First-principles data

Sb2SSeTe [R3m], sheet, 1 layer by HSE06@PBE (remark: doubtful) -> EA 4.22 eV